DFT results

Compound  Space group  Functional  Result
(3$\bar{1}$$\bar{2}$1)-oriented Li$_3$Be$_2$(PO$_4$)F$_4$ surface  R3  r²SCAN  γ$_{surf}$ 0.9 J/m²
BaMn3RuF11  P63  HSE06  calculated lowest direct bandgap 2.68 eV